DFT results

| Formula | Space group | System | Method | Remark | Result |
|---|---|---|---|---|---|
| clean Cu(111) | - | tetrakis(dimethylamido)hafnium adsorbed on a full inhibitor layer of 1-octanethiol (bound by OctSH → C8H17S* + ½ H2; 6.1 per nm²), 1.48 nm² cell, gas at 10 Pa | transition-state theory on optB88-vdW//r2SCAN+rVV10 | not checked against measurements; with estimated vibrations | common logarithm of the fraction of sites occupied by the intact molecule at equilibrium at 250 °C, disregarding reactions -9.1 |
| (2×1) Si(001) with H termination everywhere else | - | band of the antisymmetric Si-H stretch of SiH3 bonded to Ge (2 modes per cell) at the reacting site after the step SiH4(g) → SiH3* + H* (at the two atoms of one dimer (bare Si and bare Ge)), 2.4 nm² cell | DFT-PBEsol | the product may have lower forms | average length of the bonds undergoing the stretching vibration 1.499 Å |
| amorphous In-Zn oxide (In:Zn = 1:1) | - | O atom (bonded to 3 In and 1 Zn; 2.70 Å from the defect) at an O vacancy holding two H (charge +2; as one H on metal and a hydroxyl; the missing O was bonded to 3 In and 1 Zn; nearest metals Zn at 1.9 Å, In at 2.2 Å, In at 2.2 Å, In at 2.7 Å and Zn at 3.3 Å) | HSE06 on r2SCAN geometries | such values missed their lab check; a learned potential made the glass; the structure isn't a minimum in HSE06 | ¹⁷O quadrupolar coupling constant C_Q 1.25 MHz |
| Pt1 Si1 | Pnma, #62 | slip by [010] on (001), between atomic planes 0.98 Å apart, axes b < a < c | DFT-r2SCAN | not checked against measurements | unstable stacking-fault energy, relaxed only along the normal 1606 mJ/m²; normalised shear displacement at the peak of the γ-line, out-of-plane relaxation only 0.5; ideal shear strength (atoms relaxed only normal to the slip plane) 17.29 GPa |
| non-crystalline InGaZnO4 | - | O atom (bonded to 1 In, 1 Ga and 1 Zn; to 1 In, 1 Ga and 2 Zn without the defect; 2.93 Å from the defect) at an O vacancy (charge +2; the missing O was bonded to 1 Ga and 2 Zn; nearest metals Zn at 2.3 Å, Zn at 3.0 Å, Ga at 3.4 Å, Zn at 3.5 Å and Ga at 3.6 Å) | LAK on r2SCAN geometries | such values missed their lab check; a learned potential made the glass; includes a lasting rearrangement of the glass | ¹⁷O quadrupolar coupling constant C_Q 2.63 MHz |
| near-interface oxygen vacancy in a-Al2O3/a-InGaZnO4 | - | 2.4 Å into the amorphous InGaZnO4 from interface 1 | TASK | one site in one model; shallow levels aren't counted; a nearby site is lower; a lower state of another sort isn't counted; a lower structure may be missing | stable defect charge at EF − EV = 0, with EV that of a-InGaZnO4 2 e; thermodynamically stable charge state for EF at the a-InGaZnO4 CBM 0.00 e |
| the gas-phase reaction GaH2(NiPr2) → GaH3 + iPrN=CMe2 | - | - | r2SCAN-D4//PBE0-D3(BJ) | not checked against measurements | heat of reaction at 298 K (ΔH, negative if exothermic) 117.5 kJ mol⁻¹ |
| HfF4(100) | - | reaction Hf* + 4 F* + CH3CN(g) → Hf vacancy + HfF4(CH3CN)(g) at a top Hf atom (originally bonded to 6 F), 1.52 nm² cell | r2SCAN+rVV10 | not checked against measurements | overall reaction energy, normalized per atom removed 2.79 eV |
| SiO2 on (001)-oriented Si | - | added F atom (bonded to 1 Si at 1.58 Å; 2.7 Å into the amorphous SiO2 from the interface) at a Si dangling bond (backed by three O) with added F (charge 0; 2.9 Å into the amorphous SiO2 from the interface) in a stack | HSE06 ΔSCF | atoms' shifts narrowly missed their lab check; one small model of the interface | XPS binding energy of F 1s from the silicon valence-band edge, calibrated to a single measured peak 686.64 eV |
| gaseous InCl3(py)⁺ | - | doublet, cation of: trichloro(pyridine)indium | ωB97X-D3(BJ) | - | largest Cl–In–N bond angle 111 degrees |
| the reaction CC(O)CHC(C)O* → CC(O)CHCO* + C* on Mo(111) | - | - | RPBE//rev-vdW-DF2 | - | transition-state energy relative to the adsorbed reactant 0.82 eV |
| GaMe3 adsorbed on Si0.5Ge0.5(100)-(2×1), with one H on each dimer atom | - | coverage 0.82 per nm², intact | HSE06-D3//r2SCAN+rVV10 | not checked against measurements; one random arrangement of the alloy; at best metastable, as a reacted form is lower in r2SCAN+rVV10 | adsorption energy (negative if bound) -0.61 eV |
| β-Si3N4(0001) with 6.0 surface NH2 and 6.0 surface NH species per square nanometre | - | reaction N-H* + SiMe3(NC4H8) → N-SiMe3* + pyrrolidine (first ligand exchange), 1.50 nm² cell | ωB97M-V//r2SCAN+rVV10 with a CCSD(T) cluster correction | not checked against measurements | ΔE_ads before reaction (negative if bound) -0.69 eV; reaction energy from separated reactants to separated products -0.33 eV; reaction energy ΔE, separated reactants → adsorbed products (before desorption) -0.78 eV; desorption energy E_des (gaseous product) 0.44 eV |
| Ne–Br pair (neutral atoms, isolated) | - | lowest electronic state found, relative to the separate atoms | scalar-relativistic MP2 | not checked against measurements | energy relative to the separated atoms at R = 2.8 Å 0.044 eV |
| N2H4* → 2 NH2* step on Rh(111) bearing an adlayer of 7.9 NH/nm² | - | 1.01 nm² cell | r2SCAN+rVV10//rev-vdW-DF2 | the same calculation in rev-vdW-DF2 missed its lab check on clean surfaces' barriers; the barrier may be too high, as the path starts above the reactants' lowest state; the layer rearranges into a higher form than its reference, and a lower one may exist; the slab's lower magnetic state isn't used | transition-state energy relative to that on the clean surface, both referenced to the gas phase 1.36 eV |
| initially bare monoclinic ZrO2(-111), after adsorbing 6.8 HBr per nm² | - | reaction HBr(g) → HBr(surface, split or whole), 1.33 nm² cell | r2SCAN+rVV10 | not checked against measurements; a rebuilt layer, which a real surface needn't reach | ΔEr averaged over coverage from 0 to this value -1.47 eV; average reaction energy from 5.3 per nm² to this coverage -0.54 eV |
| YAG (Y3Al5O12) | - | magnesium replacing aluminum, on the 16a site with 6 O neighbours at a mean 1.92 Å | r2SCAN with HSE06 band edges + a polaron self-interaction correction | a charge may not be stable; such peaks were too low in GaN; this method missed its lab check on levels | vertical emission energy for radiative electron capture by the 0 state 3.93 eV |
| uncovered Ru(0001) compared with a SiOCH surrogate, methylated amorphous SiO2 carrying 2.8 Si-bound CH3 and 1.4 OH per nm² | - | initial uptake of bis(ethylcyclopentadienyl)ruthenium after the inhibitor trimethoxy(propyl)silane (100 Pa; a full layer wherever it stays), precursor at 10 Pa | transition-state theory on rev-vdW-DF2//r2SCAN+rVV10 (no better than guessing on published processes) | this method missed its lab check on sticking probabilities; first steps on ideal surfaces, not a film's selectivity; one patch of a glass that a learned potential made; the limits are for a further step that takes 1 s or no time; the slab may have a lower form; this approach missed its lab check on selectivity; uptake on Ru(0001) is rough; uptake on SiOCH may be too high | lower limit of log_10[R_uptake(Ru(0001))/R_uptake(SiOCH)] at 150 °C 0.5; upper estimate of log10 of the uptake rate on Ru(0001) relative to SiOCH at 150 °C 3.4 |
| H interstitial in amorphous In-Zn-O (In:Zn = 1:2) | - | - | DFT-r2SCAN | a learned potential made the glass; not checked against measurements; the RPA puts such levels lower in energy; some of its traps are shallow in r2SCAN, and may ionise in a larger cell | std. dev. of the charge-state transition level ε(+1/-1) over sites 0.20 eV; site-to-site variation (standard deviation) of the +1/-1 level, after any energetically favourable hop at each charge 0.20 eV; site-to-site standard deviation of the charge transition level ε(+1/-1) with the -1 state restricted to the hydride 0.19 eV |
| amorphous SiO2 with 4.1 OH per nm² | - | reaction O-H* + MoO2Br2 → O-MoOBr2(OH)*, 1.45 nm² cell, gas at 10 Pa | transition-state theory on r2SCAN+rVV10 | this method missed its lab check on sticking probabilities; one patch of a glass that a learned potential made; the product can fall back, so it assumes a further step that takes 1 s; the slab has a lower form; with estimated vibrations | log10 of the site-normalized net reaction rate in s⁻¹ at 150 °C, with competing channels neglected -9.4; log10 of the site-normalized net reaction rate in s⁻¹ at 250 °C, with competing channels neglected -10.4; log10 of the site-normalized net reaction rate in s⁻¹ at 350 °C, with competing channels neglected -11.0; log10 of the site-normalized net reaction rate in s⁻¹ at 450 °C, with competing channels neglected -11.5 |
| the gas-phase dissociative ionization e⁻ + Sc(OMe) → Sc + OCH3⁺ (rearranged) + 2 e⁻ | - | - | PBE0-D3(BJ)//ωB97X-D3(BJ) | not checked against measurements | reaction threshold energy from thermochemistry at 0 K 11.74 eV |
| gas-phase reaction GeH4 + HF → GeH3F + H2 | - | - | PBE0-D3(BJ) | - | heat of reaction at 298 K (ΔH, negative if exothermic) -30.4 kJ mol⁻¹; entropy of reaction, ΔS_rxn (T = 298 K, P = 1 bar) -8 J/(mol K) |
| O vacancy with added N near the amorphous Al2O3/amorphous InGa3Zn2O8 interface | - | 1.1 Å into the amorphous InGa3Zn2O8 from interface 1 | DFT-HSE06 | one site in one model; shallow levels aren't counted; includes a wider rearrangement of the stack; its depth differs with its charge | stable defect charge at EF − EV = 0, with EV that of a-InGa3Zn2O8 4 e; thermodynamically stable charge state for EF at the a-InGa3Zn2O8 CBM -1 e |
| N_O in Mo(110)/m-HfO2(010)/Mo(110) (O excess of 5.6 nm⁻²) | - | 4.5 Å from the electrode's outer plane at interface 1, in the monoclinic HfO2, at a site bonded to 3 Hf, 9.4×10¹³ per cm² | DFT-r2SCAN | one site in one model | Bader charge transfer from defect to electrode, in electrons gained by the electrode -0.36; Bader effective charge of the N atom (negative = electrons gained) -1.68 e; length of the shortest bond formed by the N atom, with Hf 2.03 Å |
| tBuNH2 adsorbed on amorphous Al2O3 with 7.2 OH per nm² | - | coverage 0.90 per nm², intact | ωB97M-V//r2SCAN+rVV10 | not checked against measurements; one small patch, and a learned potential made the glass; the surface is metastable, as it has a lower form | adsorption energy (negative if bound) -1.52 eV |
| gaseous TaCl3Br2 | - | name: dibromotrichlorotantalum | B2GP-PLYP-D3(BJ)//ωB97X-D3(BJ) | not checked against measurements | vertical IP 10.62 eV; IE_ad (rearranged cation structure) 9.48 eV; EA (vertical) 2.24 eV; adiabatic electron affinity 2.53 eV; E(neutral) − E(anion) at the anion's equilibrium geometry 2.74 eV |
| monoclinic P21/c HfO2 co-doped with Al (3.12%) and Ta (3.12%) on the cation sublattice | - | stress-free, one quasi-random Hf30AlTaO64 cell | DFT-HSE06 | not checked against measurements | mean electronic dielectric constant 4.27 |
| solid Cu(C7H10F6NO)2 (C7H10F6NO has SMILES CNC(C)CC([O-])(C(F)(F)F)C(F)(F)F) | - | molecular crystal, space group P2/c, 2 formula units per primitive cell | rev-vdW-DF2 | - | mass per unit volume 1.782 g/cm^3; unique-axis lattice constant 6.936 Å; lowest non-acoustic phonon frequency at the Gamma point 15 1/cm |
| otherwise H-covered Si0.25Ge0.75(001)-2×1 | - | band of the umbrella of SiH3 bonded to Si (2 modes per cell) at the reacting site after the step Si2H6(g) → SiH3* + SiH3* (at the two atoms of one dimer (bare Si and bare Si)), 2.5 nm² cell | r2SCAN+rVV10 | not checked against measurements; this method's intensities are noisy on Si and Ge, and weak ones by twofold or more; the product may have lower forms | absolute IR intensity A per cell (E-field perpendicular to the surface) 210 km/mol |
| atomic H adsorbed on diamond(100)-(2×1), with one H on each dimer atom | - | coverage 0.99 per nm² | HSE06-D3//r2SCAN+rVV10 | not checked against measurements | adsorption energy (negative if bound) -0.03 eV; adsorption energy with respect to 1/2 H2(g) 2.24 eV |
| gaseous RhCp(C2H4)2 | - | name: (cyclopentadienyl)bis(ethylene)rhodium | ωB97M-V//ωB97X-D3(BJ) | not checked against measurements | vertical IP 7.38 eV; adiabatic IE 6.77 eV |
| In-Ga-Zn oxide (amorphous, 1:1:4 metal atomic ratio) | - | O atom (bonded to 2 Ga and 1 Zn; 3.05 Å from the defect) at interstitial H (charge +1; as a hydroxyl; nearest metals Zn at 2.3 Å, Ga at 2.4 Å, Ga at 2.7 Å, Zn at 2.8 Å and Zn at 3.2 Å) | DFT-r2SCAN | not checked against measurements; a learned potential made the glass; includes a lasting rearrangement of the glass; without the cell's charged background, about 0.2 eV higher per unit of positive charge; with the core hole its sign may differ | initial-state ΔBE(O 1s) vs. the O mean in the defect-free film 0.12 eV; O 1s binding energy shift in the initial-state approximation, relative to the same atom without the defect 0.10 eV |